- unpassivated (010) face of β-Ga2O3, ordered monolayer of the sulfonic acid C6H6O3S (R-SO3H → RSO3* + H*, R = phenyl, H* on a surface anion), packing density 1.46 molecules/nm², 1 per supercell: rev-vdW-DF2 average number of bonds formed with the substrate 2 per molecule, average O–Ga bond length (molecule–surface) 1.95 angstrom
- unmodified ruthenium (0001), ordered monolayer of the carboxylic acid C8H8O2 (R-COOH → RCOO* + ½ H2, R = benzyl), packing density 3.17 molecules/nm², 1 per supercell: rev-vdW-DF2 average number of bonds formed with the substrate 2 per molecule, average O–Ru bond length (molecule–surface) 2.09 angstrom
- unmodified rhodium (111), ordered monolayer of the phosphonic acid C6H7O3P (R-PO(OH)2 → RPO3* + H2, R = phenyl), packing density 3.22 molecules/nm², 1 per supercell: rev-vdW-DF2 average number of bonds formed with the substrate 3 per molecule, average O–Rh bond length (molecule–surface) 2.04 angstrom
- clean RuO2(110) surface, ordered monolayer of the sulfonic acid C6H6O3S (R-SO3H → RSO3* + H*, R = phenyl, H* on a surface anion), packing density 2.55 molecules/nm², 1 per supercell: rev-vdW-DF2 (remark: r2SCAN+rVV10's magnetism here may be an artefact; without spin, though the layer may be magnetic) average number of bonds formed with the substrate 2 per molecule, average O–Ru bond length (molecule–surface) 2.12 angstrom